Crystal & System & Functional & Result \\
\hline
the intermediate in the aqueous cleavage of the Si-C bond of Si(OH)3-CH3 (a cluster model of a low-k organosilicate) by HF2⁻ & 6 further explicit waters, etchant at 1 mol/L, associative path; at this point: adduct & ωB97M-V/SMD//B3LYP-D4 & Wiberg index of the scissile Si–C bond to the leaving group 0.78; intrinsic atomic orbital (IAO) charge on the Si center 1.81 e; IAO charge q(C) of the leaving atom -0.92 e; Si-F Wiberg bond order (new bond) 0.46 \\
first transition state in the aqueous cleavage of the Si-C bond of Si(OH)2F-CH2SiH3 (a cluster model of SiC or SiCO) by NH2O⁻ & 3 further explicit waters, etchant at 1 mol/L, associative path; at this point: Si-O forms and 2 H transfers & ωB97M-V/SMD//B3LYP-D4 & Wiberg index of the scissile Si–C bond to the leaving group 0.76; intrinsic atomic orbital (IAO) charge on the Si center 1.81 e; IAO charge q(C) of the leaving atom -1.11 e; Wiberg index for the partially formed Si-O bond 0.30 \\
the intermediate in the aqueous cleavage of the Si-C bond of Si(OH)F2-CH2SiH3 (a cluster model of SiC or SiCO) by H3PO4 & 3 further explicit waters, etchant at 1 mol/L, associative path; at this point: adduct & ωB97M-V/SMD//B3LYP-D4 & Wiberg index of the scissile Si–C bond to the leaving group 0.77; intrinsic atomic orbital (IAO) charge on the Si center 1.87 e; IAO charge q(C) of the leaving atom -1.12 e \\